Simulation summary

crystal & symmetry & method & result & experiment \\
\hline
MnIr3Zn2 & Cmmm & r2SCAN & slope of ln(magnetic moment) vs. ln(volume) 0.88; bulk modulus of elasticity 232 GPa & - \\
Ba4AuZn & P4/mmm & r²SCAN+rVV10 & spontaneous magnetization 0.029 T; spin polarisation P(E_F) 0.0 % & - \\
ThTc2Si2 & I4/mmm & r2SCAN & mean Bader charge on thorium atoms 1.82 e; mean Bader charge on technetium atoms -0.67 e; mean Bader charge on silicon atoms -0.24 e & - \\
Tl2Ag2ZrSe4 & C2/m & r²SCAN with spin–orbit coupling & spin splitting of the valence band 0.00 meV; α (VB spin splitting) 0.00 eV Å; spin splitting of the conduction band 0.00 meV; linear spin-splitting coefficient of the conduction band 0.00 eV Å & - \\
Ga2S3 & Cmc21 & r²SCAN+rVV10 & elastic stiffness constant C44 5.1 GPa; elastic stiffness constant C55 35.8 GPa; elastic stiffness constant C66 15.7 GPa & - \\
VCrC & P21212 & r2SCAN & average volume per atom 10.2 Å³ per atom & - \\
BaAu3Al4 & P4/mmm & r2SCAN & reflectance dip wavelength 480 nm; reflectivity at the dip 38 % & - \\
KMnAs2O7 & P-1 & HSE06 & calculated band-gap energy 3.10 eV & - \\
MoCr2Ge & P42/mmc & r2SCAN & σ_abs/V for a small spherical nanoparticle in water at λ = 400–700 nm 11 μm²/μm³; σ_abs/V for a small spherical nanoparticle in water at λ = 700–1350 nm 3.9 μm²/μm³ & - \\
Sc2CuIn & P4/mmm & r2SCAN & 3d-projected local density of states at the Fermi level per eV per scandium atom 0.91; 3d-projected local density of states at the Fermi level per eV per copper atom 0.13; 5s-projected local density of states at the Fermi level per eV per indium atom 0.019; 5p-projected local density of states at the Fermi level per eV per indium atom 0.26 & - \\
KOH & P21/c & r²SCAN shifted to the HSE06 gap & refractive index n for 589 nm light polarised at 4° to the c axis 1.53; RI at 589 nm (along b) 1.55; 589 nm index of refraction with vibration direction approximately normal to (100) 1.56 & KOH (P21/m): refractive index = 1.486 (at 589 nm, least principal value) \\
Sc12Cu6Ag & Im-3 & r2SCAN & d_NN(Cu–Cu) 2.38 Å; shortest Sc–Cu bond length 2.53 Å; shortest Sc–Ag bond length 3.13 Å & - \\